DFT results

| Compound | Space group | System | Functional | Remark | Work function Φ [eV] |
|---|---|---|---|---|---|
| HfTi2Te6 | P-31m | sheet, 4 layers | rVV10 | - | 5.01 |
| HfAu2Zn | - | thin film exposing the (110) face, thickness: approx. 9 Å | optPBE-vdW | - | 4.78 |
| Mg2CuAl | P4mm | (110) face, d_slab = 4.2 Å | GGA-PBEsol | - | 3.94 |
| Hf3Co2Au3 | P-62m | (10-10) surface, 12.0 Å film | vdW-DF-C09 | - | 3.65 |
| Co5Ni | P-62m | (10-10) face, d_slab = 7.4 Å | HSE | doubtful: the run may have ended in a false, metastable or unconverged electronic or spin state | 4.38 |
| rock-salt ScAs | Fm-3m | (001) surface, 13.5 Å film | SOGGA | - | 4.31 |
| BaCuSe2 | - | thin film exposing the (001) face, roughly 9 angstroms thick, using the ordered phase's crystallographic axes | TM | - | 4.93 |
| ordered PdIn0.5Ga0.5 | P4/mmm | (110) face, d_slab = 4.3 Å | GGA-PBEsol | - | 4.65 |